DFT results

| Crystal | Symmetry | System | Functional | Result |
|---|---|---|---|---|
| rhombohedral ZrHgS2 | R-3m | (11-20)-oriented surface, 3.6 Å thin film | HSE06 hybrid DFT | mean NN distance 2.699 Å; separation of the film's two opposite outermost atomic planes 2.556 Å; shortest interatomic distance 2.402 Å |
| tetragonal ZrCo2As2 | P4/nmm | (100)-oriented surface, 5.9 Å thin film | GGA-PBEsol | mean NN distance 2.366 Å; separation of the film's two opposite outermost atomic planes 4.822 Å; shortest interatomic distance 2.197 Å |
| Fe5Co3PdNi | P4mm | (110) surface, 3.8 Å film | GGA-PBEsol | mean NN distance 2.367 Å; separation of the film's two opposite outermost atomic planes 2.087 Å; shortest interatomic distance 2.301 Å |
| monoclinic ordered Ta0.5Nb0.5Co | P21/m | (010)-oriented surface, 3.9 Å thin film | r2SCAN meta-GGA | mean NN distance 2.324 Å; separation of the film's two opposite outermost atomic planes 1.853 Å; shortest interatomic distance 2.321 Å |
| MgPt2Al | P4/mmm | (110) surface, 8.2 Å film | r2SCAN meta-GGA | mean NN distance 2.609 Å; separation of the film's two opposite outermost atomic planes 6.543 Å; shortest interatomic distance 2.483 Å |
| tetragonal Pr2CuO4 | I4/mmm | (100)-oriented surface, 7.8 Å thin film | GGA-PBEsol | mean NN distance 2.099 Å; separation of the film's two opposite outermost atomic planes 6.051 Å; shortest interatomic distance 1.886 Å |
| layered LiRhO2 | - | (11-20)-oriented surface, 4.6 Å thin film | r2SCAN meta-GGA | mean NN distance 1.978 Å; separation of the film's two opposite outermost atomic planes 2.871 Å; shortest interatomic distance 1.964 Å |
| Ga5NP3As | R3m | (11-20) surface, 7.5 Å film | r2SCAN meta-GGA | mean NN distance 2.211 Å; separation of the film's two opposite outermost atomic planes 6.602 Å; shortest interatomic distance 1.868 Å |
| LuInO3 | Pnma | (001) surface, 10.8 Å film | HSE06 hybrid DFT | mean NN distance 2.129 Å; separation of the film's two opposite outermost atomic planes 9.648 Å; shortest interatomic distance 2.089 Å |
| monoclinic CaPSe3 | P21/c | (110)-oriented surface, 9.0 Å thin film | GGA-PBEsol | mean NN distance 2.353 Å; separation of the film's two opposite outermost atomic planes 9.335 Å; shortest interatomic distance 2.144 Å |
| Fe2Co | I4/mmm | (110) surface, 4.0 Å film | r2SCAN meta-GGA | mean NN distance 2.360 Å; separation of the film's two opposite outermost atomic planes 1.949 Å; shortest interatomic distance 2.360 Å |
| monoclinic K2AgAuS2 | C2/m | (010)-oriented surface, 9.5 Å thin film | HSE06 hybrid DFT | mean NN distance 2.632 Å; separation of the film's two opposite outermost atomic planes 6.704 Å; shortest interatomic distance 2.321 Å |
| orthorhombic Sc6Ru5Sn | Immm | (001)-oriented surface, 6.8 Å thin film | r2SCAN meta-GGA | mean NN distance 2.735 Å; separation of the film's two opposite outermost atomic planes 4.824 Å; shortest interatomic distance 2.652 Å |
| ReB2-type RuB2 | P63/mmc | (10-10)-oriented surface, 7.5 Å thin film | r2SCAN meta-GGA | mean NN distance 1.903 Å; separation of the film's two opposite outermost atomic planes 5.642 Å; shortest interatomic distance 1.738 Å |
| tetragonal Cs2NiBr5 | I4mm | (100)-oriented surface, 7.5 Å thin film | r2SCAN meta-GGA | mean NN distance 2.707 Å; separation of the film's two opposite outermost atomic planes 6.944 Å; shortest interatomic distance 2.362 Å |
| Mg5TiIr6 | - | (001)-oriented slab, ~13 Å slab cut parallel to {110} of the cubic parent structure, with In occupying the outermost Mg sites | GGA-PBEsol | mean NN distance 2.619 Å; thickness between the outermost atoms 11.66 Å; distance from a substituted site to the nearest host atom in the film 2.685 Å |
| tetragonal FePtCu2 | P4mm | (110)-oriented surface, 9.5 Å thin film | GGA-PBEsol | mean NN distance 2.478 Å; separation of the film's two opposite outermost atomic planes 7.615 Å; shortest interatomic distance 2.410 Å |
| cubic Sc2RhZn | Fm-3m | (110)-oriented surface, 6.9 Å thin film | r2SCAN meta-GGA | mean NN distance 2.746 Å; separation of the film's two opposite outermost atomic planes 4.676 Å; shortest interatomic distance 2.596 Å |
| orthorhombic La3Pt2NiZnSn2 | Amm2 | (010)-oriented surface, 12.9 Å thin film | r2SCAN meta-GGA | mean NN distance 2.806 Å; separation of the film's two opposite outermost atomic planes 11.42 Å; shortest interatomic distance 2.663 Å |
| orthorhombic Hf6In5Sb | Cmmm | (010)-oriented surface, 19.8 Å thin film | r2SCAN meta-GGA | mean NN distance 3.056 Å; separation of the film's two opposite outermost atomic planes 18.51 Å; shortest interatomic distance 2.988 Å |
| orthorhombic AuGa | Pnma | (110)-oriented surface, 9.3 Å thin film | r2SCAN meta-GGA | mean NN distance 2.551 Å; separation of the film's two opposite outermost atomic planes 8.418 Å; shortest interatomic distance 2.467 Å |
| tetragonal RhPdZnGa | P4mm | (110)-oriented surface, 8.6 Å thin film | r2SCAN meta-GGA | mean NN distance 2.544 Å; separation of the film's two opposite outermost atomic planes 6.775 Å; shortest interatomic distance 2.463 Å |
| NbWGe4 | C2/m | (110) surface, 6.2 Å film | GGA-PBEsol | mean NN distance 2.635 Å; separation of the film's two opposite outermost atomic planes 5.037 Å; shortest interatomic distance 2.621 Å |
| monoclinic Co3Ag2Al | C2/m | (100)-oriented surface, 8.1 Å thin film | GGA-PBEsol | mean NN distance 2.460 Å; separation of the film's two opposite outermost atomic planes 6.907 Å; shortest interatomic distance 2.329 Å |